Simulation summary

Crystal	Case	Method	Remark	Ligand-uptake reaction energy [eV]
SrF2(111)	reaction Sr(OCH3)* + F* + CH3OH(g) → Sr(OCH3)2* + HF(g) at a top Sr atom (originally bonded to 7 F), 1.29 nm² cell	rev-vdW-DF2//r2SCAN+rVV10	not checked against measurements	0.84
β-ZrF$_4$(100) slab with one ZrF$_4$ unit added	reaction Zr(OH)* + F* + H2O(g) → Zr(OH)2* + HF(g) at the added Zr atom (originally bonded to 6 F), 1.54 nm² cell	ωB97M-V//r2SCAN+rVV10	not checked against measurements	0.17
clean β-Ga$_2$O$_3$(010)	reaction GaCl3* + PEt3(g) → GaCl3(PEt3)* at a top Ga atom (originally bonded to 3 O), 1.37 nm² cell	HSE06-D3(BJ)//r2SCAN+rVV10	not checked against measurements; a state may be metastable; the surface is metastable, as it has a lower form	-1.29
CdF$_2$(111) facet	reaction Cd* + F* + HCOOH(g) → Cd(HCOO)* + HF(g) at a top Cd atom (originally bonded to 7 F), 1.50 nm² cell	RPBE//r2SCAN+rVV10	not checked against measurements; a state may be metastable	0.19
ZnF$_2$(110) + 1 ZnF$_2$ unit	reaction Zn* + F* + HBr(g) → ZnBr* + HF(g) at the added Zn atom (originally bonded to 5 F), 1.65 nm² cell	RPBE//r2SCAN+rVV10	not checked against measurements	-0.47
NiCl$_2$(10-14) + 1 NiCl$_2$ unit	reaction Ni(NMe2)* + Cl* + HNMe2(g) → Ni(NMe2)2* + HCl(g) at the added Ni atom (originally bonded to 4 Cl), 1.44 nm² cell	RPBE//r2SCAN+rVV10	not checked against measurements; its electronic state is in doubt	0.90
SnF4(001)	reaction Sn(NMe2)2* + F* + Ga(NMe2)3(g) → Sn(NMe2)3* + GaF(NMe2)2(g) at a top Sn atom (originally bonded to 6 F), 1.65 nm² cell	RPBE//r2SCAN+rVV10	not checked against measurements; a state may be metastable	-0.45
FeF$_3$(01-12) at its fivefold site	reaction FeCl* + F* + SiCl4(g) → FeCl2* + SiFCl3(g) at a top Fe atom (originally bonded to 5 F), 1.33 nm² cell	r2SCAN+rVV10	not checked against measurements; a state may be metastable	-0.41